elemental silicon, Sb_Si-Sn_Si complex, charge +1, atom: Sb with 3 Si at 2.54 Å and 1 Sn at 2.74 Å, part of the defect
functional: HSE06 ΔSCF on r2SCAN geometries
remark: such values missed their lab check, which had only other elements; one k-point can split like atoms by about 0.3 eV
Sb 3d core-level binding energy shift relative to substitutional Sb on the Si site in charge state +1: -0.15 eV

beta-Si3N4 [P63/m], Sb on N's site, charge -2, on the N site with 3 Si at 1.73 to 1.74 Å, atom: Sb with 5 Si at 2.37 to 2.99 Å and 4 N at 2.71 to 2.99 Å, part of the defect
functional: PBEsol ΔSCF on r2SCAN geometries
remark: such values missed their lab check, which had only other elements
Sb 3d core-level binding energy shift relative to substitutional Sb on the Si site in charge state +1: -5.42 eV

β-gallia [C2/m, no. 12], Sb_Ga defect, charge 0, on the Ga site with 6 O at 1.94 to 2.07 Å, atom: Sb with 6 O at 2.12 to 2.37 Å, part of the defect
functional: PBEsol ΔSCF on r2SCAN geometries
remark: such values missed their lab check, which had only other elements
Sb 3d core-level binding energy shift relative to substitutional Sb on the Ga site in charge state +2: -2.35 eV